First-principles data

L12 TaCo3 (Pm-3m)
functional: MS-B86bl
remark: doubtful: a missing or small moment may come from starting with too little spin, or none
density of states within about 0.4 eV of the Fermi level: 0.703 states/eV per atom

Bi (P63/mmc), (0001) surface, 10.4 Å film
functional: PBEsol+D3(BJ)
remark: doubtful
density of states within about 0.2 eV of the Fermi level: 0.361 states/eV per atom